bixbyite diindium trioxide, complex of Sn at the In position and an O interstitial (Sn_In–O_i), charge 0, spin 1/2, on the In site with 6 O at a mean 2.19 Å, about C1 symmetry, nucleus: In with 6 O at 2.13 to 2.31 Å, 3.17 Å from the atom with the most spin; hybrid DFT (HSE06) (remark: this charge is never the stable one; the isotropic part lacks core polarization); isotropic part of the ¹¹⁵In hyperfine interaction: -54.7 MHz; axial component of the ¹¹⁵In hyperfine tensor, (A∥ − a_iso)/2: -1.22 MHz